Simulation summary

Compound; Case; Method; Remark; Cross section at the 1st of 4 maxima in the O K-edge NEXAFS spectrum [Mb]; Absolute height of the 2nd of 4 peaks in the oxygen K-edge absorption spectrum [Mb]; O K-edge XANES peak cross-section (peak 3 of 4) [Mb]; Cross section at the 4th of 4 maxima in the O K-edge XANES [Mb]
amorphous InGaZnO4 of low density (5.24 g/cm³); O atom (neighbours Ga at 2.02 Å (which has 5 O), Ga at 2.08 Å (4 O), In at 2.14 Å (4 O), In at 2.24 Å (5 O)), defect-free, quenched sample 3, 1 eV broadening, energy scale calibrated to ZnO's measured peak; LAK with a full core hole on r²SCAN geometries; "not checked against measurements; a learned potential made the glass"; 1.27; 0.68; 0.49; 0.36